Computed values

hexagonal Y3Ni13B2 (space group P6/mmm) / PBEsol / total magnetic moment per atom 0.05 μ_B/atom; vs lab value: Y3Ni13B2 (phase not stated): saturation moment per atom 0.0139 μB (5 K, in 5 T, weak ferromagnetism)
monoclinic CaFe3V4O12 (space group C2/m) / PBE+U / total magnetic moment per atom 0.20 μ_B/atom
Co2InGaO5 (space group P63/mmc) / PBE+U / total magnetic moment per atom 0.00 μ_B/atom
CoFePBr, sheet, on the lattice of MnFePBr / PBE / total magnetic moment per atom 0.87 μ_B/atom
MnBi2Te4 (space group R-3m) / LDA / total magnetic moment per atom 0.71 μ_B/atom
orthorhombic CsFeS2 (space group Immm), uniaxial [010] strain of +1% / r2SCAN+rVV10 / total magnetic moment per atom 0.00 μ_B/atom
orthorhombic ZrNbMn (space group Imma) / PW91 / total magnetic moment per atom 0.00 μ_B/atom
cubic Fe7Co (space group Im-3m), -2% equibiaxial strain in (001) / r2SCAN / total magnetic moment per atom 2.52 μ_B/atom
hexagonal In2VCS (space group P-6m2) / BLYP / total magnetic moment per atom 0.19 μ_B/atom
hexagonal CoAl3 (space group P-6m2) / PBEsol / total magnetic moment per atom 0.09 μ_B/atom
rhombohedral BiRuAl2O6 (space group R3), under 5 GPa / vdW-DF-cx / total magnetic moment per atom 0.09 μ_B/atom
trigonal CdMnTe2 (space group P-3m1) / PBE+SOC / total magnetic moment per atom 1.21 μ_B/atom
orthorhombic PbCoBO4 (space group Pnma) / r2SCAN / total magnetic moment per atom 0.00 μ_B/atom
monoclinic ZrNbNi2Ge2 (space group Pm) / PBE / total magnetic moment per atom 0.00 μ_B/atom
monoclinic FeCoNi2 (space group C2/m) / LAK / total magnetic moment per atom 1.50 μ_B/atom
cubic NbMn2Al (space group Fm-3m), in the unit cell of NbRu2Al / LDA (VWN) / total magnetic moment per atom 0.50 μ_B/atom
rhombohedral YFe3 (space group R-3m) / r2SCAN / total magnetic moment per atom 1.54 μ_B/atom; vs lab value: saturation moment per atom 1.25 μB
orthorhombic ordered CuMnP0.25As0.75 (space group Amm2), +2% equibiaxial strain in (001) / PBEsol (remark: not the ground state) / total magnetic moment per atom 1.01 μ_B/atom
monoclinic WCr3O8 (space group Pm) / PBE (remark: doubtful: the k-mesh, or the interpolation on it, may be too coarse) / total magnetic moment per atom 0.62 μ_B/atom
monoclinic VPtSe4 (space group P2/m), in the unit cell of VPtS4 / LDA / total magnetic moment per atom 0.18 μ_B/atom
tetragonal CaCo11O16 (space group P-4m2) / PBE+U / total magnetic moment per atom 0.11 μ_B/atom
tetragonal Co4Al3Fe (space group P4/mmm), +3% biaxial (100) strain at constant perpendicular cell length / rev-vdW-DF2 / total magnetic moment per atom 0.67 μ_B/atom
VMoTe2 (space group P-3m1) / r2SCAN (remark: doubtful) / total magnetic moment per atom 0.25 μ_B/atom
Sr2TiCrO6 (space group P4/mmm) / TPSS / total magnetic moment per atom 0.20 μ_B/atom